1. substrate-free Hf0.5Zr0.5O2 film 6 cation layers thick, cut parallel to the (101) plane of the tetragonal P42/nmc crystal, indexed on a 3.6 × 3.6 × 5.2 Å cell, Hf and Zr in alternate planes, bare, doped with 1 Sr for Hf and 1 O vacancy per 45 Å² cell, dopants in the outermost cation layer: r2SCAN+rVV10 (remark: not checked against measurements; the doped film is only metastable) mean effective co-ordination number of strontium 7.0, average Sr bond length 2.513 angstrom, average q_Bader(Sr) 1.63 e, min. V_O–Sr spacing 4.09 angstrom, mean Δ(bond vector) far from dopants 0.09 angstrom